Simulation summary

Ta2O5 (I4/mmm, #139) by PBEsol (remark: doubtful: it includes the strain energy of another functional's geometry) => E_form -2.75 eV per atom; vs measured: Ta2O5 (phase not stated): formation enthalpy -2050 kJ/mol (298 K)
NiPdGe2 (P2_1/m, #11), ε_biax = +0.5% in the (001) plane by PBE => longest Ni–neighbour distance in the first coordination sphere 2.927 Å, out-of-plane strain ε⊥ for the (001) orientation -0.605 %